Computed values

HSE06 on r²SCAN+rVV10 geometries run on LaScO3 crystallized in a perovskite lattice, P21/m phase, (001) film, biaxial strain of +1% (remark: not checked against measurements) finished: calculated band gap = 5.85 eV
HSE06 run on wurtzite ZnO with Be on 41.7% of the cation sites, stress-free, one quasi-random Zn28Be20O48 cell (remark: not checked against measurements) finished: static permittivity perpendicular to c (at fixed strain) = 9.43, static permittivity along c (at fixed strain) = 9.56
binary-encounter-Bethe (BEB) theory on Hartree-Fock orbitals with an ωB97M-V threshold run on gaseous Ru(OMe)3, name: trimethoxoruthenium (remark: not checked against measurements; its ionization threshold is unsure; Hartree-Fock's electronic state may differ from DFT's) finished: total electron-impact ionization cross section at 70 eV = 17.0 Å², total electron-impact ionization cross section at 100 eV = 17.2 Å², total electron-impact ionization cross section at 200 eV = 14.4 Å², total electron-impact ionization cross section at 500 eV = 8.85 Å², total electron-impact ionization cross section at 1000 eV = 5.46 Å²
r²SCAN on PBEsol geometries run on Ru (space group P63/mmc), Ar on Ru's site at the basal ⟨a⟩ edge dislocation, Burgers vector 1/3⟨11-20⟩, line along ⟨1-100⟩, glide plane (0001), one defect per 9.3 Å of line (remark: this method missed its lab check in other metals) finished: binding energy to the dislocation (positive if they attract) = 3.92 eV
transition-state theory on r²SCAN+rVV10 run on bare Mo(110), reaction Hf(NMe2)4 → Hf(NMe2)3* + NMe2* (Hf(NMe2)4 = tetrakis(dimethylamido)hafnium) at a full inhibitor layer of butanal (bound by butanal → C4H7O* + ½ H2; 5.9 per nm²), less one molecule per cell,, 1.54 nm² cell, gas at 10 Pa (remark: not checked against measurements; from a constrained structure, not a true saddle; the final products' energy is unknown; with estimated vibrations) finished: log10 of the net rate per site in s⁻¹, ignoring competing reactions (150 °C) = -54.2, log10 of the net rate per site in s⁻¹, ignoring competing reactions (250 °C) = -45.0, log10 of the net rate per site in s⁻¹, ignoring competing reactions (350 °C) = -38.8
r²SCAN+rVV10 run on Si(OEt)4 adsorbed on amorphous InGaZnO4 with 6.9 OH per nm², not dissociated, surface concentration 0.86E14 cm-2 (remark: partly dissociated, with a bond stretched by over 18%; one small patch, and a learned potential made the glass; the surface is metastable, as it has a lower form; a bond of the surface opens) finished: net Bader charge on the adsorbate = 0.12 e, vacuum level shift on adsorption = -0.13 eV
ωB97M-V/SMD//B3LYP-D4 run on second transition state in the aqueous cleavage of the Si-O bond of Si(OH)2(O⁻)-OSiH3 (a cluster model of SiO2 in an alkali) by OH⁻, 3 further explicit waters, etchant at 1 mol/L, associative path; at this point: Si-O breaks (remark: continuum solvation is poor at so high a charge) finished: Si-O Wiberg bond order (bond to the leaving group) = 0.29, intrinsic atomic orbital charge on the central Si = 1.83 e, intrinsic atomic orbital charge on the leaving O = -1.09 e
LAK on r²SCAN geometries run on a-In–Ga–Zn–O with cation ratio In:Ga:Zn = 5:1:3, In atom (bonded to 5 O; 3.98 Å from the defect) at an O vacancy (charge 0; the missing O was bonded to 1 Ga and 2 Zn; nearest metals Ga at 1.6 Å, Zn at 1.7 Å, Zn at 1.7 Å, Zn at 3.0 Å and Zn at 3.2 Å) (remark: such values missed their lab check, which had only other elements; a learned potential made the glass) finished: quadrupole coupling C_Q of ¹¹⁵In = -202 MHz
RPBE on rescaled r²SCAN geometries run on cubic ruthenium aluminide (space group Pm-3m, cubic), unsupported (100) film with a thickness of 0.75 nm, made, 5 atomic layers thick, Al-terminated top and bottom, current in the [010] direction at 300 K (remark: not checked against measurements) finished: ballistic conductance per width (Fermi level shifted by -0.2 eV) = 6.15 G₀/nm, ballistic conductance per width (Fermi level shifted by -0.1 eV) = 5.31 G₀/nm, ballistic conductance per width (Fermi level shifted by +0.1 eV) = 4.52 G₀/nm, ballistic conductance per width (Fermi level shifted by +0.2 eV) = 4.26 G₀/nm
r²SCAN+rVV10 run on CH4 adsorbed on amorphous HfO2 with 6.7 F per nm², not dissociated, surface concentration 0.84E14 cm-2 (remark: not checked against measurements; one small patch, and a learned potential made the glass; the surface is metastable, as it has a lower form) finished: adsorption energy (negative if bound) = -0.31 eV
HSE06 + Boltzmann transport with a constant mean free path run on orthorhombic GeRh2 (space group Pnma, orthorhombic), r2SCAN-relaxed structure, b < a < c (remark: not checked against measurements) finished: transverse orbital magnetoresistance Δρ/ρ (averaged over three axes, with field times mean free path at 100 T nm) = 2.7 %, transverse orbital magnetoresistance Δρ/ρ (averaged over three axes, with field times mean free path at 1000 T nm) = 56 %, longitudinal orbital magnetoresistance Δρ/ρ (averaged over three axes, with field times mean free path at 100 T nm) = 1.1 %, longitudinal orbital magnetoresistance Δρ/ρ (averaged over three axes, with field times mean free path at 1000 T nm) = 19 %
r2SCAN run on Y3Au2 (space group P4/mbm), r2SCAN structure finished: mean Fermi velocity = 2.22 ×10⁵ m/s
rev-vdW-DF2//r²SCAN+rVV10 run on initially bare (110)-oriented rutile TiO2 after a surface uptake of 3.5 × 10¹⁴ HF/cm², reaction HF(g) → HF(surface, split or whole), surface unit cell of 1.15 nm² (remark: not checked against measurements; a rebuilt layer, which a real surface needn't reach; sensitive to the slab's thickness) finished: mean reaction energy (from zero up to this coverage) = -1.41 eV, mean reaction energy (from 2.6 per nm² up to this coverage) = -1.34 eV
RPBE//rev-vdW-DF2 run on cyclo[CCH(O)CHCH2CHCH]* → cyclo[CCH(O)CHCHCHCH]* + H* on Ir(211) (remark: not checked against measurements) finished: reaction energy (each species adsorbed separately) = -0.48 eV
r2SCAN run on tetragonal (P42/nmc) HfO2 with Zr on 25% of the cation sites, the dopants occupying adjacent cation planes in turn, normal to the c axis of the polar phase, unstrained Hf24Zr8O64 supercell finished: shortest edge of the pseudocubic cell = 5.067 Å, middle edge of the pseudocubic cell = 5.067 Å, longest edge of the pseudocubic cell = 5.207 Å
LAK + Boltzmann transport with a constant relaxation time run on La2Ni2Zn (space group Immm), r2SCAN structure, axes a < b < c (remark: the same calculation in r2SCAN missed its lab check on Hall coefficients for a constant mean free path; a component's sign depends on the scattering that is assumed) finished: ordinary weak-field Hall coefficient at 295 K (negative if electron-like) (field along a) = 4.08 ×10⁻¹⁰ m³/C, ordinary weak-field Hall coefficient at 295 K (negative if electron-like) (field along b) = 5.49 ×10⁻¹⁰ m³/C, ordinary weak-field Hall coefficient at 295 K (negative if electron-like) (field along c) = 6.62 ×10⁻¹⁰ m³/C, ordinary weak-field Hall coefficient at 295 K (negative if electron-like) (averaged over directions) = 5.40 ×10⁻¹⁰ m³/C